RPBE run on L12 Ni₃Fe (space group Pm3̄m) finished: net spin moment = 1.2 μB/atom [measured: saturation moment per atom = 1.2 μB (Cu3Au type, 0 K, ordered state)]
DFT (PBEsol) run on Co1 Fe3 Pt1 (space group P4mm) (remark: doubtful) finished: net spin moment = 2.0 μB/atom